NiAuPd₂In₂ (P3m1) was studied in rSCAN, where its near-Fermi-level density of states (DOS, window half-width ≈ 0.2 eV) equals 0.409 states/eV per atom.

Fe₅Mo₃ (Im-3m) was studied in GGA-PBE, where its near-Fermi-level density of states (DOS, window half-width ≈ 0.2 eV) equals 1.096 states/eV per atom, its spin polarisation near the Fermi level equals 45.02 % and its largest on-site spin moment equals 2.477 μ_B.

Within GGA-PBE, Ni5AuSn2 (Amm2) (-4.5% uniaxial strain along [010]) is found to have a near-Fermi-level density of states (DOS, window half-width ≈ 0.2 eV) of 0.535 states/eV per atom.

Within GGA-PBE, TeMoO₆ (P4/mmm) (pressure: 5 GPa) (remark: doubtful) is found to have a near-Fermi-level density of states (DOS, window half-width ≈ 0.2 eV) of 0.100 states/eV per atom.

Within BLYP, BP (Fm-3m) is found to have a near-Fermi-level density of states (DOS, window half-width ≈ 0.2 eV) of 0.379 states/eV per atom and an average Fermi velocity of 10.98 10⁵ m/s.

Sr₂CuCoO₆ (P4/mmm) (+2% strain along [100], no Poisson relaxation) was studied in GGA-PBEsol, where its near-Fermi-level density of states (DOS, window half-width ≈ 0.2 eV) equals 0.650 states/eV per atom, its spin polarisation near the Fermi level equals -60.96 %, its largest on-site spin moment equals 1.864 μ_B, its E_strained − E_unstrained equals 2.529 meV atom⁻¹ and its longitudinal stress in uniaxial tension (+) or compression (−) equals 4.021 GPa.

Ti₂Ag (I4/mmm) (biaxially strained by +2% in the (001) plane) was studied in rev-vdW-DF2, where its near-Fermi-level density of states (DOS, window half-width ≈ 0.2 eV) equals 0.613 states/eV per atom and its average Fermi velocity equals 3.614 10⁵ m/s.

Within optB88-vdW, MoRu2Al (Fm-3m) is found to have a near-Fermi-level density of states (DOS, window half-width ≈ 0.2 eV) of 0.973 states/eV per atom and an average Fermi velocity of 2.383 10⁵ m/s.